Simulation summary

When the gas-phase reaction Mo(N(CH3)2)4 → MoH(N(CH3)2)3 + CH3NCH2 is calculated with transition-state theory on r2SCAN-D4//PBE0-D3(BJ) with Lindemann falloff (remark: the same calculation in ωB97M-V missed its lab check on main-group rates; the saddle lies below the separated products; a ground state's spin is unsure; the products need a change of spin), the log10 of the first-order rate constant in s⁻¹ at 300 °C under 100 Pa of N2 is 4.7.
We ran hybrid DFT (HSE06) on yttrium incorporated on the titanium sublattice in cubic O3SrTi (Pm-3m, #221) and found that its nearest-neighbour distance d_NN of Y (neighbour: O), charge 0 is 2.13 Å, its off-center displacement of Y (charge state 0) is 0.06 Å, its nearest-neighbour distance d_NN of Y (neighbour: O), charge -1 is 2.14 Å and its off-center displacement of Y (charge state -1) is 0.01 Å.
When the reaction O-H* + RuCpEt(CO)2 → O-Ru(C5H5)(CO)2* + C2H6 (RuCpEt(CO)2 = dicarbonyl(cyclopentadienyl)(ethyl)ruthenium) on amorphous HfO2 with 6.7 OH per nm² (1.19 nm² cell) is calculated with rev-vdW-DF2//r2SCAN+rVV10 (remark: r2SCAN+rVV10 missed its lab check on barriers; one patch of a glass that a learned potential made), the E_TS − E_IS, with the adsorbed state as initial state (IS) is 1.66 eV and the TS energy relative to separated reactants is 0.80 eV.
When the gas-phase ion-pair formation e⁻ + MnCl(CO)2 → Mn(CO)2⁺ + Cl⁻ + e⁻ is calculated with B2GP-PLYP-D3(BJ)//ωB97X-D3(BJ) (remark: not checked against measurements; spin-contaminated), the thermochemical onset at 0 K is 6.86 eV.
We ran PBE0-D3(BJ) on r2SCAN+rVV10 geometries on one Ne atom in a-SiO2 after densification (lowest-energy solute site in one amorphous cell, centred 2.63 Å from the nearest atom of the solute-free host, minimum solute–host separation r(Ne–O) = 2.71 Å) (remark: not checked against measurements; the glass is a bond-switching model) and found that its insertion energy (from the gas phase, negative when bound) is 0.09 eV.
We ran harmonic transition-state theory on RPBE//rev-vdW-DF2 on the SiH3OH_ads → SiH3_ads + OH_ads step on the Ru/Si-terminated surface of CsCl-type RuSi(110) (remark: it probably has a faster way to split) and found that its log₁₀ of the forward rate constant k_f (s⁻¹) at 200 °C is 1.4, its log₁₀ of the forward rate constant k_f (s⁻¹) at 300 °C is 3.3, its log₁₀ of the forward rate constant k_f (s⁻¹) at 400 °C is 4.7, its log10 of the reverse rate constant in s⁻¹ at 300 °C, per site at unit coverages is 8.4 and its log10 of the reactive uptake coefficient per gas-surface collision at T = 300 °C is -4.7.
When an In atom (neighbours O at 2.10, 2.10, 2.12, 2.15 and 2.18 Å; nearest metal In at 3.19 Å; 4.06 Å from the defect) at interstitial H (charge 0; as H on metal; nearest metals Zn at 2.0 Å, Ga at 2.5 Å, Zn at 2.6 Å, Ga at 2.8 Å and Ga at 3.2 Å) in InGaZnO4 in the amorphous phase is calculated with DFT (r2SCAN) (remark: a learned potential made the glass; the structure isn't a minimum in HSE06; this method's Ga and In couplings were 30 to 70% too small in two measured radicals; the isotropic part lacks core polarization; this form is never the stable one in HSE06), the ¹¹⁵In isotropic hyperfine coupling constant is 46.7 MHz, the principal value of A(¹¹⁵In) with the smallest magnitude is 40.2 MHz, the principal value of A(¹¹⁵In) with the second-largest magnitude is 40.6 MHz and the ¹¹⁵In hyperfine interaction along the principal axis of strongest coupling is 59.3 MHz.
We ran LAK ΔSCF on r2SCAN geometries on an O atom (neighbours In at 2.06 Å (which has 4 O), In at 2.09 Å (5 O), In at 2.25 Å (6 O), In at 2.54 Å (7 O); 2.5 Å from the defect) at an O vacancy holding one H (charge +1; as H on metal; the missing O was bonded to 3 In; nearest metals In at 2.1 Å, In at 2.1 Å, In at 2.6 Å, In at 3.3 Å and Zn at 3.5 Å) in amorphous 2:1:2 indium-gallium-zinc oxide (remark: not checked against measurements; a learned potential made the glass; without the cell's charged background, about 0.2 eV higher per unit of positive charge) and found that its ΔE_B(O 1s) with respect to the pristine-film O average is 0.40 eV.
When the gas-phase reaction [InH2(OiPr)]2 → 2 InH2(OiPr) is calculated with PBE0-D3(BJ) (remark: not checked against measurements), the reaction enthalpy for dissociation at 298 K is 205.0 kJ/mol and the ΔS(298 K, 1 bar) for the reaction is 212 J/(mol K).
When Zn/Mo co-substituted wurtzite GaN with cation-site fractions of 6.25% Zn and 2.08% Mo (cell and ions relaxed to zero stress, one Ga44Zn3MoN48 SQS cell, single ferroelectric domain) is calculated with DFT (r2SCAN) (remark: the same calculation in r2SCAN+rVV10 missed its lab check), the piezoelectric tensor component d33 is 2.6 pm/V, the piezoelectric tensor component d31 is -1.4 pm/V, the piezoelectric tensor component d15 is -2.8 pm/V and the effective piezoelectric coefficient d33,f of a clamped film along c is 1.89 pm/V.
When Mn on Ga's site next to a vacancy of Ga in wurtzite GaN (P63mc) (net spin 1 μB at charge +2 and 2 μB at charge +1) is calculated with hybrid DFT (HSE06) (remark: the spin is unsure; may be a broken-symmetry spin state), the mass-weighted displacement ΔQ between charge states +2 and +1 is 1.98 amu^½ Å and the maximum ionic displacement between the +2 and +1 charge states is 0.19 Å.
We ran HSE06 on r2SCAN geometries on an In atom (bonded to 5 O; 3.91 Å from the defect) at an O vacancy holding one H (charge -1; as H on metal; the missing O was bonded to 1 In and 2 Ga; nearest metals In at 1.6 Å, Ga at 1.7 Å, Ga at 2.0 Å, Zn at 3.4 Å and In at 3.8 Å) in amorphous 1:2:1 indium-gallium-zinc oxide (remark: such values missed their lab check, which had only other elements; a learned potential made the glass; metals trap two of the electrons, and in HSE06 such forms are almost never as stable as charge +1) and found that its ¹¹⁵In C_Q is -296 MHz.
We ran DFT (PBEsol) on Sr-deficient perovskite SrTiO3 with 1 Sr-site vacancy and 2 Sr-site Gd per 4 f.u. (most stable of the arrangements considered, mechanically free, symmetry Pm, pseudocubic a, b, c from shortest to longest) (remark: not checked against measurements; omits the quantum motion that keeps real SrTiO3 non-polar; includes local shifts around the defects) and found that its average polar displacement of Ti along a is 0.041 Å, its mean Ti polar displacement ⟨u_b⟩ is 0.140 Å and its mean Ti polar displacement ⟨u_c⟩ is 0.000 Å.
When a pair of neutral Be and Co atoms in vacuum (state: lowest found, energy reference: free atoms) is calculated with scalar-relativistic Hartree-Fock (remark: not checked against measurements), the V(r = 0.35 Å) is 626.0 eV, the V(r = 0.4 Å) is 444.3 eV, the V(r = 0.45 Å) is 326.0 eV, the V(r = 0.5 Å) is 244.0 eV, the V(r = 0.6 Å) is 139.1 eV and the V(r = 0.7 Å) is 80.40 eV.
We ran rev-vdW-DF2 on the CHNC(CH3)NC* fragmentation step giving CH3CNCH* + CN* on an Ir(111) slab (remark: not checked against measurements) and found that its ΔE_r (each adsorbed species calculated separately) is 1.20 eV.
When the four-layer hexagonal inclusion on (111) in AlAs (F-43m, #216) (both interfaces combined) is calculated with HSE06 on r2SCAN geometries (remark: not checked against measurements), the planar fault energy is 49.5 mJ/m².
We ran ωB97M-V/SMD//B3LYP-D4 on the aqueous oxidation of the Si-Si bond of SiH3-SiH3 (a cluster model of silicon) by H2O2 with H3O⁺ (3 further explicit waters, etchant at 1 mol/L, its parts already together, one-step oxidation) (remark: this method missed its lab check) and found that its complexation free energy at 25 °C (reactant complex minus separated reactants) is 26.7 kJ/mol, its Gibbs energy of the transition state relative to the separated reactants (2 Si-O bonds form, Si-Si breaks, O-O breaks and 3 H transfers, 25 °C) is 134.5 kJ/mol and its product-complex free energy at 25 °C, referenced to the free reactants is -488.6 kJ/mol.
We ran ωB97M-V/SMD//B3LYP-D4 on the second transition state in the aqueous cleavage of the Zr-O bond of Zr(OH)2F-OZr(OH)3 (a cluster model of ZrO2) by HF with H3O⁺ (3 further explicit waters, etchant at 1 mol/L, its parts already together, a path on which the metal first binds the new group; at this point: 2 H transfers) and found that its Zr-O WBO (bond to leaving group) is 0.91, its IAO net charge q(Zr) of the central atom is 1.90 e and its net atomic charge of the leaving O from IAO population analysis is -0.84 e.
We ran r2SCAN on r2SCAN+rVV10 geometries on a surface Cu atom (bonded to 2 H and 9 Cu; 0.1 Å above the adsorbate-free surface's top heavy atom; one of 2 alike) beside reacted H2 (split into 2 × H (on Cu)) on Cu(111) (clean surface) (1.14 nm⁻² coverage) (remark: other products may be lower) and found that its ground-state q_Bader(Cu) is 0.15 e and its Cu Bader charge (core-hole state, incl. hole charge) is 0.64 e.
When a stack of amorphous Al2O3 on amorphous InGaZn4O7 (interface 2) is calculated with DFT (r2SCAN) (remark: one small model of the interface; the same calculation in HSE06 missed its lab check), the valence band offset, VBM of amorphous InGaZn4O7 minus VBM of amorphous Al2O3 is 0.14 eV and the CBO, CBM of a-Al2O3 minus CBM of a-InGaZn4O7 is 2.91 eV.
When the gas-phase reaction CH3CH(CH3)NCHCHNC(CH2)CH3 → CH3C(CH2)NCHCHNC(CH3)CH3 + H is calculated with RPBE//PBE0-D3(BJ) (remark: not checked against measurements), the ΔH_298K of reaction is 287.7 kJ/mol.
When tetragonal MoSi2(112) slab, Si-terminated, with adsorbed atomic C is calculated with rev-vdW-DF2 (remark: the surface itself rearranges), the minimum adsorbate–surface C–Si distance is 1.78 Å and the minimum adsorbate–surface C–Mo distance is 2.12 Å.
When the reaction N-H* + SiH(NMe2)3 → N-SiH(NMe2)2* + HNMe2 (SiH(NMe2)3 = tris(dimethylamino)silane) on amorphous Si3N4 film surface with NH2 and NH site densities of 4.3 and 4.3 nm⁻², respectively (at a gas pressure of 10 Pa, in a 1.16 nm² simulation cell) is calculated with transition-state theory on ωB97M-V//r2SCAN+rVV10 (remark: r2SCAN+rVV10 missed its lab check on sticking probabilities; its edge-sharing tetrahedra may be unusually reactive; one patch of a glass that a learned potential made; the slab has a lower form), the log10 of the reverse rate constant in s⁻¹ at 250 °C is -2.3 and the log10 γ (γ = reaction probability per collision) at 250 °C is -11.7.
We ran ωB97M-V/SMD//B3LYP-D4 with no outer waters on the aqueous conversion of [Mn(C4H4O6)(H2O)3] (octahedral, sextet, ligand bound by 1 alcohol OH and 2 carboxyl O, protonated at alcohol O and coordinated alcohol O) to [Mn(C4H4O6)(H2O)4] (octahedral, sextet, ligand bound by 2 carboxyl O, protonated at alcohol O ×2) (balanced by liquid water; ligand, in any protonation state: L-tartrate) (remark: not checked against measurements) and found that its ΔG°(25 °C) is 6.9 kJ/mol.